| Formula | System | Method | Remark | Shortest Ir-Ir distance in the cluster [angstrom] | d_min to surface O [angstrom] | Total Bader charge of the cluster [e] | Total Hirshfeld spin moment of the cluster [μ_B] | Binding energy of the cluster to the surface, relative to the free cluster in the same frozen geometry (positive if bound) [eV] |
|---|---|---|---|---|---|---|---|---|
| iridium cluster containing 4 atoms on alpha-cristobalite SiO2(101), single silanol density 4.9 per nm² | lowest-energy 2D structure, lying flat | r2SCAN+rVV10 | may include a change of the surface itself; the flat form isn't level | 2.28 | 2.14 | -0.02 | 1.9 | 1.80 |